Task: estimate the DD-r²SCAN result for the (Hᵢ–Nᵢ) defect complex in monoclinic hafnium(IV) oxide (spin magnetic moments of 0 and 1 μB in charge states 0 and -1, respectively) (remark: a lower electronic state was found; one charge is never the lowest (negative U); such values missed their lab check).
Answer: vertical photoionization energy (electron release from charge -1) 5.41 eV

Q: What does DD-r²SCAN give for a vacancy of O in alpha-Al2O3 (R-3c) (net spin 1 μB at charge -1 and 0 μB at charge -2) (remark: one charge is never the lowest (negative U); a lower electronic state was found; such values missed their lab check)?
A: The vertical photoionization energy (electron release from charge -2) is 2.64 eV and the vertical emission energy if radiative (hole capture at charge -2) is 7.51 eV.

Task: estimate the DD-r²SCAN result for a vacancy of N in wurtzite GaN (P63mc) (net spin 0 μB at charge +1 and 1 μB at charge 0) (remark: such values missed their lab check).
Answer: vertical photoionization energy (electron release from charge 0) 1.22 eV and vertical emission energy if radiative (hole capture at charge 0) 2.47 eV

Task: estimate the HSE06 result for Ge on Zr's site in monoclinic ZrO2 (P21/c) (net spin 0 μB at charge 0 and 1 μB at charge -1) (remark: one charge is never the lowest (negative U); such energies were too low in their lab check).
Answer: vertical photoionization energy (electron release from charge -1) 3.21 eV

Q: What does r²SCAN give for the N_O defect in β-gallium sesquioxide (No. 12) (on O bonded to 3 Ga at 1.91 Å on average, magnetization 0 μB per cell at charge +3 and 1 μB per cell at charge +2, not the lowest-energy form at charge +3) (remark: one charge is never the lowest (negative U); a lower electronic state was found; one charge would lose its carrier to a band; the host also self-traps holes; such energies were too low in their lab check)?
A: The vertical photoionization energy (hole release from charge +3) is 1.09 eV.

Task: estimate the HSE06 result for the Va_La defect in A-lanthanum sesquioxide (N↑ − N↓ equivalent to 1 μB at q = 0 and 0 μB at q = -1, higher-lying local minimum at q = 0) (remark: the same atoms are lower as another defect; the host also self-traps holes; such energies were too low in their lab check).
Answer: vertical photoionization energy (hole release from charge 0) 1.87 eV

Q: What does HISS give for the Va_In defect in c-diindium trioxide (indium site having 6 oxygen neighbours, mean distance 2.19 Å, excess of spin-up over spin-down worth 3 μB at charge +2 and 2 μB at charge +1) (remark: the same atoms are lower as another defect; the spin is unsure; the host also self-traps holes; such values missed their lab check)?
A: The vertical photoionization energy (hole release from charge +2) is 2.36 eV.

Task: estimate the HSE06 result for the (Va_O–Va_O) defect complex in zinc monoxide (spin magnetic moments of 1 and 0 μB in charge states +1 and 0, respectively) (remark: one charge is never the lowest (negative U); the pair isn't bound at some charges; such energies were too low in their lab check).
Answer: vertical photoionization energy (electron release from charge 0) 1.89 eV and vertical emission energy if radiative (hole capture at charge 0) 0.66 eV